{"formula": "one Ta adatom on the Al(111) surface biaxially compressed by 3%", "xc": "r2SCAN+rVV10", "distance to the closest Al atom at the transition state for the easiest surface hop [Å]": 2.52, "height h at the TS of the most favorable hop, above the top atom of the clean surface [Å]": 1.84, "abs(μ_spin) on the adatom (Hirshfeld, easiest-hop saddle) [μB]": 1.23}